Computed values

At the DFT-PBEsol level, HfTi5C2 (hafnium titanium carbide) (Pm, monoclinic) shows a calculated band gap of 0.00 eV.

According to hybrid DFT (HSE06), Ru2NiAl2 (I4mm) has a calculated band gap of 0.00 eV.